Calculated properties

At the HSE06@PBE level, Zn2CaO3 [#156] shows a calculated smallest direct gap of 2.977 eV.
At the r2SCAN+rVV10 level, Al3Sc4N7 [#160] shows a calculated smallest direct gap of 1.789 eV.
At the DFT (LDA) level, ZnAg2SiSSe3 [#8] (using the Ag2CdSiSSe3 cell parameters) shows a calculated smallest direct gap of 0.227 eV.
At the r2SCAN+D3(BJ) level, C6F4I2 [P21/c] (at 1 GPa) shows a calculated smallest direct gap of 3.239 eV.
At the evGW0@PBEsol level, ordered Ge0.5Sn0.25Si0.25O2 [#47] (+2% [001] uniaxial strain, lateral dimensions fixed) shows a calculated smallest direct gap of 3.829 eV.
According to hybrid DFT (HSE06), PbLi2MgS4 [#121] has a calculated smallest direct gap of 2.351 eV and a hole mass (harmonic mean over directions) of 0.698 m_e.
According to hybrid DFT (HSE06), In3AuAs2Se2 [#115] (remark: doubtful: the k-mesh, or the interpolation on it, may be too coarse) has a calculated smallest direct gap of 0.179 eV.
At the SCAN+rVV10 level, HfSr2Se4 [#139] (using the Ba2HfSe4 cell parameters) shows a calculated smallest direct gap of 1.026 eV.